Computed values

transition-state theory on optB88-vdW//r²SCAN+rVV10 gives the reaction [C5H7O2]* + Ru(PhEt)(Et-chd) → [C5H7O2]Ru(PhEt)* + Et-chd (Ru(PhEt)(Et-chd) = (1-ethyl-1,4-cyclohexadiene)(ethylbenzene)ruthenium) at a full inhibitor layer of acetylacetone (enol) (bound by Hacac → C5H7O2* + ½ H2; 2.7 per nm²) on clean Cu(111) (1.48 nm² supercell, gas pressure 10 Pa) (remark: not checked against measurements; from a constrained structure, not a true saddle; the true top may be higher; with estimated vibrations) an Arrhenius activation energy at 250 °C, relative to the adsorbed state of 1.53 eV, a log10 of the first-order rate constant for reaction of the adsorbed species, in s⁻¹, at 250 °C of 1.1 and a log10 of the reaction probability per surface collision at 250 °C of -9.8. transition-state theory on rev-vdW-DF2//r²SCAN+rVV10 gives the reaction Hf(NMe2)4 → C8H23HfN4* + H* (by C-H scission; Hf(NMe2)4 = tetrakis(dimethylamido)hafnium) at a full inhibitor layer of phenol (bound by phenol → C6H5O* + ½ H2; 2.5 per nm²) on bare Ru(0001) (1.57 nm² cell, gas at 10 Pa) (remark: not checked against measurements; with estimated vibrations) an Arrhenius activation energy at 250 °C, relative to the adsorbed state of 0.72 eV, a log10 of the first-order rate constant for reaction of the adsorbed species, in s⁻¹, at 250 °C of 1.7, a log10 of the reverse rate constant in s⁻¹ at 250 °C of 5.3 and a log10 of the reaction probability per surface collision at 250 °C of -11.3. transition-state theory on r²SCAN+rVV10 predicts that the reaction CH3S* + H2O → MeSH + OH* at a full inhibitor layer of methanethiol (bound by MeSH → CH3S* + ½ H2; 8.1 per nm²) on bare W(110) (1.48 nm² cell, gas at 10 Pa) (remark: this method missed its lab check on layers' densities and losses; a higher saddle may lie on the way; other bonds change too) has an Arrhenius activation energy at 250 °C, relative to the adsorbed state of 1.37 eV, a log10 of the forward prefactor in s⁻¹ at 250 °C, with the adsorbed state as the initial state of 11.1, a log10 of the first-order rate constant for reaction of the adsorbed species, in s⁻¹, at 250 °C of -2.2, a log10 of the reverse rate constant in s⁻¹ at 250 °C of 12.6 and a log10 of the reaction probability per surface collision at 250 °C of -15.1. transition-state theory on optB88-vdW//r²SCAN+rVV10 gives the reaction O-H* + Ru(EtCp)2 → O-Ru(EtCp)* + EtCpH (Ru(EtCp)2 = bis(ethylcyclopentadienyl)ruthenium) at a full inhibitor layer of bis(dimethylamino)dimethylsilane (bound by SiMe2(NMe2)2 + H* → SiC4H12N* + C2H7N; 1.9 per nm²) on disordered RuO₂/Ru(0001) with 3.8 OH nm⁻², a stand-in for ruthenium's native oxide (1.57 nm² supercell, gas pressure 10 Pa) (remark: not checked against measurements; a spectator ligand has slipped on or left its metal; its electronic state is in doubt; one patch of a glass that a learned potential made; with estimated vibrations) an Arrhenius activation energy at 250 °C, relative to the adsorbed state of 2.44 eV, a log10 of the first-order rate constant for reaction of the adsorbed species, in s⁻¹, at 250 °C of -10.9 and a log10 of the reaction probability per surface collision at 250 °C of -21.5. transition-state theory on HSE06-D3(BJ)//r²SCAN+rVV10 gives the reaction MoH2(C5H5)* + H2 → MoH3(C5H5)* + H* (with that H on an atom that held the fragment) on amorphous Al2O3 with 7.2 OH per nm², carrying the product of O-H* + MoCp2H2 → O-MoH2(C5H5)* + CpH (1.11 nm² supercell, gas pressure 10 Pa) (remark: not checked against measurements; one patch of a glass that a learned potential made; the slab has a lower form) an Arrhenius activation energy at 250 °C, relative to the adsorbed state of 1.03 eV, a log10 of the first-order rate constant for reaction of the adsorbed species, in s⁻¹, at 250 °C of 0.3, a log10 of the reverse rate constant in s⁻¹ at 250 °C of 8.7 and a log10 of the site-normalised forward rate (s⁻¹) at 250 °C, reverse step neglected of -6.9. transition-state theory on rev-vdW-DF2//r²SCAN+rVV10 predicts that the reaction O-H* + MoO2Cl2 → O-MoO2Cl* + HCl at a full inhibitor layer of benzoic acid (bound by PhCOOH + OH* → C7H5O2* + H2O; 3.4 per nm²), less one molecule per cell, on amorphous SiO₂ with 4.1 OH/nm² (1.45 nm² supercell, gas pressure 10 Pa) (remark: not checked against measurements; one patch of a glass that a learned potential made; the slab has a lower form; with estimated vibrations) has an Arrhenius activation energy at 400 °C, relative to the adsorbed state of 1.03 eV. transition-state theory on optB88-vdW//r²SCAN+rVV10 predicts that the reaction O-H* + GaCl3 → O-GaCl2* + HCl at a full inhibitor layer of aniline (bound by aniline + OH* → C6H6N* + H2O; 4.2 per nm²), less one molecule per cell, on amorphous HfO2 with 6.7 OH per nm² (1.19 nm² cell, gas at 10 Pa) (remark: not checked against measurements; one patch of a glass that a learned potential made; with estimated vibrations) has an Arrhenius activation energy at 250 °C, relative to the adsorbed state of 0.66 eV, a log10 of the first-order rate constant for reaction of the adsorbed species, in s⁻¹, at 250 °C of 6.7, a log10 of the reverse rate constant in s⁻¹ at 250 °C of 8.4, an Ea,des of the gaseous product at 250 °C (Arrhenius) of 0.36 eV, a log10 k_des (k_des in s⁻¹) for the gaseous product at 250 °C of 12.6 and a log10 of the reaction probability per surface collision at 250 °C of -0.2. transition-state theory on optB88-vdW//r²SCAN+rVV10 predicts that the reaction Hf(NMe2)4 → Hf(NMe2)3* + NMe2* (with further changes of bonds; Hf(NMe2)4 = tetrakis(dimethylamido)hafnium) on bare NiSi(010), in the setting Pnma, whose b is the shortest axis (1.13 nm² cell, gas at 10 Pa) (remark: r2SCAN+rVV10 missed its lab check on sticking probabilities; a lower path may exist; crowded by its periodic images; other bonds change too; the slab has a lower form) has an Arrhenius activation energy at 250 °C, relative to the adsorbed state of 1.12 eV, a log10 of the first-order rate constant for reaction of the adsorbed species, in s⁻¹, at 250 °C of 2.8, a log10 of the reverse rate constant in s⁻¹ at 250 °C of 0.5 and a log10 of the site-normalised forward rate (s⁻¹) at 250 °C, reverse step neglected of 2.8. transition-state theory on optB88-vdW//r²SCAN+rVV10 predicts that the reaction Mo(CO)6 → Mo(CO)5* + CO* at a full inhibitor layer of CF3COOH (bound by CF3COOH → C2O2F3* + ½ H2; 5.6 per nm²), less one molecule per cell, on bare TiN(100) (1.78 nm² cell, gas at 10 Pa) (remark: not checked against measurements; from a constrained structure, not a true saddle; with estimated vibrations) has an Arrhenius activation energy at 250 °C, relative to the adsorbed state of 1.03 eV, a log10 of the first-order rate constant for reaction of the adsorbed species, in s⁻¹, at 250 °C of 0.7 and a log10 of the site-normalised forward rate (s⁻¹) at 250 °C, reverse step neglected of -4.5. transition-state theory on optB88-vdW//r²SCAN+rVV10 gives the reaction Cl* + RuO4 → RuO4Cl* (bound by one of its O in the place of that Cl) on β-Si3N4(0001) with 6.0 Cl and 6.0 NH per nm² (1.50 nm² cell, gas at 10 Pa) (remark: r2SCAN+rVV10 missed its lab check on sticking probabilities; a lower path may exist) an Arrhenius activation energy at 250 °C, relative to the adsorbed state of 1.70 eV, a log10 of the first-order rate constant for reaction of the adsorbed species, in s⁻¹, at 250 °C of -4.9, a log10 of the reverse rate constant in s⁻¹ at 250 °C of -0.4 and a log10 of the site-normalised forward rate (s⁻¹) at 250 °C, reverse step neglected of -13.6. transition-state theory on optB88-vdW//r²SCAN+rVV10 gives the reaction C2H5O* + H2O → EtOH + OH* at a full inhibitor layer of ethanol (bound by EtOH + OH* → C2H5O* + H2O; 5.6 per nm²) on native copper oxide modeled as Cu₂O(100) with 5.6 bridging OH nm⁻² (1.43 nm² supercell, gas pressure 10 Pa) (remark: r2SCAN+rVV10 missed its lab check on layers' densities and losses) an Arrhenius activation energy at 250 °C, relative to the adsorbed state of 0.80 eV, a log10 of the first-order rate constant for reaction of the adsorbed species, in s⁻¹, at 250 °C of 4.2, a log10 of the reverse rate constant in s⁻¹ at 250 °C of 9.6 and a log10 of the reaction probability per surface collision at 250 °C of -10.8. transition-state theory on rev-vdW-DF2//r²SCAN+rVV10 gives the reaction MoF6 → MoF4* + F* + F* at a full inhibitor layer of butanal (bound by butanal → C4H7O* + ½ H2; 5.9 per nm²) on bare Mo(110) (1.54 nm² cell, gas at 10 Pa) (remark: not checked against measurements; each molecule is taken to wait as the bound ion; from a constrained structure, not a true saddle; the adsorbed precursor is ionized, so this holds only at about one per cell; the inhibitors move aside, over an unknown barrier; the top may be a constrained point on the way into the layer; with estimated vibrations) an Arrhenius activation energy at 400 °C, relative to the adsorbed state of 2.04 eV and a log10 of the first-order rate constant for reaction of the adsorbed species, in s⁻¹, at 400 °C of -3.1.